First-principles data

compound, space group, system, theory, remark, largest local spin magnetic moment μ_spin [μ_B], expt.
LiMnF4, P2_1/c, -, HSEsol, -, 3.446, -
Ca4Ni4OF23, P1, -, r2SCAN, -, 0.848, -
TiVO4, C2221, -, HSE06, -, 0.866, -
Tl2MnSnTe4, I-42m, -, PBEsol, not the ground state, 4.261, -
MgVO3, Cmcm, -, r2SCAN+D3(BJ)-ATM, -, 0.789, -
double perovskite MgLa2GeO6, -, "Re_{Ge}, 1 in 4", PBEsol, doubtful: two programs disagree under PBEsol, 1.481, -
CaMnCl6, C2, -, LDA, -, 3.083, -
pyrite-type PdN2, -, "vanadium on the palladium site, 1 in 16", AM05+U, -, 2.566, -
TlCrF6, R-3, -, r2SCAN, -, 2.833, -
(0 0 1)-oriented EuHfS3 surface, Pnma, 12.9 Å film, HSE06, -, 6.908, -
La6IrO12, R-3, "neutral La_{i}, 38-atom cell", r2SCAN+D3(BJ)-ATM, "doubtful: the run may have ended in a false, metastable or unconverged electronic or spin state", 0.892, -
WV3Se8, Cm, "two-dimensional structure, 2 layers", HSE06+D3(BJ), -, 1.416, -
(11-20)-oriented SrMnTeO6 surface, P312, 7.6 Å film, BEEF-vdW, -, 2.688, -
(11-20)-oriented TlCrOsO6 surface, P312, 7.6 Å film, r2SCAN, -, 1.720, -
Cs2KCrBr6, Fm-3m, "(110) surface, 7.9 Å film", HSE12, -, 3.031, -
RbMnBr3, P6_3/mmc, -, WC, not the ground state, 4.464, "ordered moment 3.6 μB (CsNiCl3 type, for Mn, extrapolated to 0 K, neutron diffraction)"
Ba3NiN2O, P4/mmm, "S substituting for N, 1 in 8", r2SCAN, -, 1.088, -
VNb2TaO8, Imm2, -, HSE06, not the ground state, 2.137, -
RbK2Mn2F7, I4/mmm, -, r2SCAN, not the ground state, 4.401, -
Cu2BiO4, C2/c, -, HISS, -, 0.725, -
2H-VSe2, P6_3/mmc, -, SCAN0, -, 1.368, -
LiH2AsOF6, Imma, "neutral V_{F} (site 1 of 2), 44-atom cell", HSE06, "doubtful: differences from other cells or methods may come from unequal k-meshes, smearings or other settings", 0.178, -
GdVO4, I4_1/amd, "Ag_{V}, 1 in 6", PBEsol, -, 6.878, -
Zr2TiVS8, P2/m, -, HSE12, -, 1.101, -
(0 0 1)-oriented RbTiSe2 surface, C2/c, 5.5 Å film, GAM, -, 0.919, -
HfVS2Se2, Cm, -, HSE06+D3(BJ), -, 1.525, -
InCuFe2Se4, I-42m, -, r2SCAN, -, 3.337, -
(11-20)-oriented RbNiBr3 surface, P6_3/mmc, 7.2 Å film, r2SCAN, not the ground state, 1.549, -
(11-20)-oriented V3PO7 surface, R3m, 4.0 Å film, r2SCAN, -, 1.936, -
(11-20)-oriented KOsF6 surface, R-3, 7.5 Å film, PBEsol, -, 2.073, -
Pu2O2S, P-3m1, -, BEEF-vdW, -, 4.982, -
NaLi2CrO4, I-42m, -, r2SCAN+rVV10, -, 0.838, -